Within r²SCAN, a neutral germanium antisite on the silicon site (site 2 of 3) in ordered CoNiSi$_{1.5}$Ge$_{2.5}$ (Cm) (cell size N$_{atoms}$ = 36) is found to have a density of states within about 0.4 eV of the Fermi level of 0.263 states/eV per atom.

LaYAl$_{2}$ (P4/mmm) was studied in PET-MAD-S 1.6 (machine-learned potential), where its elastic constant C44 equals 47.08 GPa, its Poisson's ratio (Hill average) equals 0.293, its longitudinal speed of sound in a polycrystal equals 4.334 km/s, its transverse speed of sound in a polycrystal equals 2.345 km/s and its elastic Debye temperature equals 264.5 K.

Within SCAN+rVV10, neutral interstitial hydrogen in K$_{3}$TeH (Pm$\bar{3}$m) (cell size N$_{atoms}$ = 40) is found to have a calculated widest gap near the Fermi level of 1.912 eV and a calculated gap between filled and empty levels of 0.000 eV.

Within r²SCAN, the (110) surface of CrCuAl (P4/nmm) (8.3 Å film) is found to have a surface energy of 1.97 J/m2.

Within vdW-DF-C09, ordered Mg$_{6}$ZnIn$_{1.5}$Ga$_{0.5}$ (P$\bar{6}$) is found to have a calculated band gap of 0.00 eV.

Ir$_{4}$RhCu$_{2}$ (Immm) was studied in GGA-PBEsol, where its volume equals 13.3 Å³/atom.

A neutral Al vacancy (site 2 of 3) in Cu2GaAl3 (P-4m2) (48-atom cell, from the pure elements) was studied in MACE-MPA-0 (machine-learned potential), where its defect formation energy equals 1.70 eV.

HMnOCl (Cmc2$_{1}$) was studied in PBEsol+DMFT, where its largest lasting moment of a d shell in the paramagnet equals 4.873 μB and its largest instantaneous moment of a d shell equals 4.886 μB.

TbNi2B2C (I4/mmm) was studied in HSE12, where its density of states within about 0.2 eV of the Fermi level equals 0.245 states/eV per atom, its spin polarisation near the Fermi level equals 26.87 % and its largest spin moment on one atom equals 5.993 μB.

Cadmium at the silver position (site 1 of 2) in CaAg$_{6}$In$_{6}$ (C2/m) (1 out of 12) was studied in optB88-vdW, where its density of states within about 0.4 eV of the Fermi level equals 0.339 states/eV per atom.

The (110) facet of full-Heusler TiRu$_{2}$Ge (d$_{slab}$ = 10.6 Å) was studied in r2SCAN+SOC, where its calculated band gap equals 0.00 eV.

Nickel at the scandium position (site 1 of 2) in Y$_{3}$ScO$_{6}$ (R$\bar{3}$) (1 out of 4) was studied in DD-r2SCANH (remark: doubtful), where its calculated widest gap near the Fermi level equals 5.024 eV.

Ba2Al7Ge (P-4m2) was studied in r2SCAN+SOC, where its density of states within about 0.4 eV of the Fermi level equals 0.260 states/eV per atom.

Lead at the gallium position in LaPd$_{4}$Ga (Cmmm) (1 out of 6) was studied in r2SCAN-L (remark: doubtful: it includes the strain energy of another functional's geometry), where its substitution energy equals 1.29 eV.

A neutral vacancy on the indium sublattice (site 4 of 4) in ordered In$_{0.8}$Ga$_{0.2}$As$_{0.6}$Sb$_{0.4}$ (Cm) (cell size N$_{atoms}$ = 30) was studied in r²SCAN, where its mean outward shift of the defect site's first shell of neighbours equals -0.315 Å and its largest shift of a host atom equals 0.434 Å.

Within GGA-PBEsol, selenium at the phosphorus position (next to 3 Al and 1 In) in InAl$_{2}$P$_{2}$Sb (Cm) (1 out of 12) (remark: doubtful) is found to have a substitution energy of 0.39 eV.